DFT results

With GW (G0W0@r²SCAN), we obtain for K2Pd3Te4 [Fmmm] a theoretical energy gap of 0.98 eV.
Calculations on the Na₃Ba₃AsSb₂(101̄0) surface [P6̄2m, No. 189] (21.6 Å thick film) with DFT-HSE06 yield a surface energy per unit area of 0.59 J/m^2.
Calculations on NbV₂S₆ [P3̄1m, No. 162] with revTPSS (remark: doubtful: it includes the strain energy of another functional's geometry) yield a ΔEf of -0.91 eV per atom.
With DFT-r2SCAN, we obtain for a neutral platinum-site vacancy (VPt) (3-fold site) in Ca₃Pt₄Si₂ [C2/m, No. 12] (supercell size: 27 atoms, reference: pure elements) a ΔEf of 2.28 eV.
Calculations on Pt₂Ni₃Al₅ [P2/m, No. 10] with DFT-r2SCAN yield a volume per atom of 12.8 Å3/atom.
With DFT-PBEsol, we obtain for a titanium atom occupying an indium lattice site (TiIn) in phi-AgIn₂ [I4/mcm, No. 140] (substituted fraction x = 1/16) (remark: doubtful) a substitutional energy of 0.72 eV.
With DFT-r2SCAN, we obtain for Au substituting for Sb in rhombohedral Sb [R-3m] (1 in 32) a density of states within about 0.4 eV of the Fermi energy of 0.270 states/eV per atom.
Calculations on ZrVN2 [P3m1] with DFT-r2SCAN yield a ΔEf of -1.47 eV per atom.
Calculations on Al₂Si₂S₅O [Cm, No. 8] with DFT-PBEsol yield a direction-averaged optical dielectric constant of 6.678 and an isotropically averaged refractive index n(λ → ∞) of 2.584.
Calculations on iridium diboride (IrB₂) [Pmmn, No. 59] with DFT-PBEsol yield a ΔEf of -0.12 eV per atom.
Calculations on a two-dimensional (2D) nanosheet of CaMgP₂Se₆ [R3, No. 146] (3L) with rVV10 yield a CBM effective mass of 0.49 m₀.
Calculations on La₃Co₂Si₂N₃ [I4/mmm, No. 139] with DFT-PBEsol yield a density of states within about 0.2 eV of the Fermi energy of 0.420 states/eV per atom, a G_VRH of 77.11 GPa, a polycrystalline Young's modulus (Hill) of 198.4 GPa, a single-crystal elastic constant C11 of 228.4 GPa, a single-crystal elastic constant C12 of 116.3 GPa and a single-crystal elastic constant C13 of 100.7 GPa.
With DFT (LDA), we obtain for the BeSiSb₂(110) surface [I4̄2d, No. 122] (10.2 Å thick film) (remark: doubtful: it includes the strain energy of another functional's geometry) a surface energy per unit area of 0.99 J/m^2.
Calculations on the (10-11) surface of BaCaBiBr [R-3m] (4.5 Å film) with DFT-HSE06 yield a CBM depth below vacuum of 2.56 eV.
With DFT-r2SCAN, we obtain for Mo2IrNiGe2 [P-4m2] a ΔEf of -0.04 eV per atom.
With DFT-r2SCAN, we obtain for a silicon atom occupying a carbon lattice site (SiC) (next to 4 Ta and 2 W) in Ta₂W₃TiC₆ [P4mm, No. 99] (substituted fraction x = 1/24) a density of states within about 0.4 eV of the Fermi energy of 0.366 states/eV per atom.
With DFT-r2SCAN, we obtain for the Ca₂Ir₂Ga(100) surface [Immm, No. 71] (4.0 Å thick film) a density of states within about 0.2 eV of the Fermi energy of 0.794 states/eV per atom.
With r²SCAN+D4, we obtain for a neutral indium-site vacancy (VIn) (site 3 of 4) in In₄N₃As [P3m1, No. 156] (supercell size: 32 atoms, reference: pure elements) (remark: doubtful) a ΔEf of 0.27 eV.
With rev-vdW-DF2, we obtain for MgCu₂SnTe₄ [I4̄2m, No. 121] a theoretical largest spacing between adjacent energy levels near the Fermi level of 0.332 eV and a theoretical electronic gap between occupied and empty levels of 0.070 eV.
Calculations on a neutral titanium-site vacancy (VTi) in a sheet of ZrTi₂Se₆ (27 atoms per supercell) with AM05 (remark: doubtful) yield a valence band maximum below the vacuum level of 5.72 eV.
With DFT-r2SCAN, we obtain for a (110) film of TiTa2Ru4Al (about 9 Å thick, with Ag for the outermost Al) an electron work function of 4.72 eV.
Calculations on the Nb₅V(110) surface [C2/m, No. 12] (9.2 Å thick film) with DFT (LDA) yield an electron work function of 3.38 eV.
With r²SCAN+rVV10, we obtain for a neutral platinum-site vacancy (VPt) (4-fold site) in Ca₂Pt₃NiGe₄ [P4̄m2, No. 115] (supercell size: 30 atoms, reference: pure elements) a ΔEf of 1.56 eV.
Calculations on Sc₄GaC₂Bi [P6̄m2, No. 187] with DFT-PBEsol yield a density of states within about 0.2 eV of the Fermi energy of 0.394 states/eV per atom, a G_VRH of 58.08 GPa, a polycrystalline Young's modulus (Hill) of 144.9 GPa, a single-crystal elastic constant C11 of 192.0 GPa, a single-crystal elastic constant C12 of 66.83 GPa and a single-crystal elastic constant C13 of 44.80 GPa.
Calculations on a cobalt atom occupying a nickel lattice site (CoNi) in Rh₂PtNi [P4/mmm, No. 123] (substituted fraction x = 1/8) with DFT-PBEsol yield a substitutional energy of -0.11 eV.
With DD-RSH-CAM, we obtain for CsHF [C2/m] a theoretical largest spacing between adjacent energy levels near the Fermi level of 10.99 eV and a theoretical electronic gap between occupied and empty levels of 10.99 eV.
With PET-OMat-S (machine-learned potential), we obtain for a neutral antimony-site vacancy (VSb) in Cs₂K₂ZnSb₂ [R3̄m, No. 166] (supercell size: 28 atoms, reference: pure elements) a ΔEf of 1.99 eV.
Calculations on Ga₂Te₄Se [C2/m, No. 12] with HSE06+D3(BJ) yield a theoretical energy gap of 0.62 eV.
Calculations on ordered AgTlS₁.₅Te₀.₂₅Se₀.₂₅ [P1, No. 1] with DFT-r2SCAN yield an alloy formation enthalpy from the C2 parent compounds Ag₂Tl₂S₃Se and Ag₂Tl₂S₃Te of 1.398 meV atom⁻¹.
With optPBE-vdW, we obtain for a barium atom occupying a magnesium lattice site (BaMg) (12-fold site) in anticotunnite magnesium silicide (substituted fraction x = 1/16) a density of states within about 0.4 eV of the Fermi energy of 0.273 states/eV per atom.
Calculations on a (001)-oriented surface of barium indate (Ba₂In₂O₅) [C2/m, No. 12] (17.8 Å thick film) with SCAN+rVV10 yield a CBM depth below vacuum of 3.54 eV.
Calculations on a neutral Sc interstitial in CaSc2In9 [P4/mmm] (24-atom cell) with r²SCAN+D3(BJ)-ATM yield a density of states within about 0.4 eV of the Fermi energy of 0.445 states/eV per atom.